First-principles data

Q: What does LC-ωPBE give for the H$_\text{i}^{×}$ defect in Cl4 F2 K2 Ru1 (C2/m) (36 atoms/cell)?
A: The theoretical largest eigenvalue gap in the neighborhood of the Fermi level is 7.152 eV, the theoretical electronic gap between occupied and empty levels is 7.152 eV, the cell spin magnetic moment is 9 Bohr magnetons and the highest spin moment of any atom is 1.414 Bohr magnetons.

Task: estimate the PET-OMat-S (machine-learned potential) result for Co4 Ga2 In1 Ru1 (I4/mmm).
Answer: bulk elastic modulus 161 GPa

Task: estimate the HSE06 hybrid DFT result for the (10-10) surface of Sr3AuIn3Ge2 (P-62m) (19.6 Å film).
Answer: theoretical band gap 0.0 eV

Q: What does r2SCAN meta-GGA give for the (100) surface plane of Mo5 W7 (C2/m) (thickness t = 6.7 Å)?
A: The surface energy per unit area is 3.4 J/m^2.

Q: What does SOGGA give for the Pb$_\text{Li}$ defect in Li3 Mg1 (Pm$\bar{3}$m) (1/24 substitution) (remark: doubtful)?
A: The energy of substitution is -1.1 eV.

Task: estimate the HSE06 hybrid DFT result for the Pt$_\text{Ni}$ defect in nickel germanate (I4$_{1}$/amd) (1/8 substitution).
Answer: theoretical largest eigenvalue gap in the neighborhood of the Fermi level 1.900 eV, theoretical electronic gap between occupied and empty levels 1.900 eV, cell spin magnetic moment 14 Bohr magnetons and highest spin moment of any atom 1.722 Bohr magnetons

Task: estimate the DFT-LDA result for the V$_\text{W}^{×}$ defect in a sheet of ordered W$_{0.5}$Mo$_{0.5}$STe (36 atoms/cell).
Answer: theoretical electronic gap between occupied and empty levels 0.048 eV

Q: What does r2SCAN+D3(BJ) give for the Bi$_\text{Te}$ defect (site 2 of 4) in As1 Te2 (P2$_{1}$) (1/24 substitution)?
A: The cell parameter a is 4.414 Å, the lattice parameter b is 11.35 Å, the lattice parameter c is 7.603 Å, the ⟨d⟩ from the doped site to its 2 NNs is 2.804 Å and the volume change per atom is -1.253 %.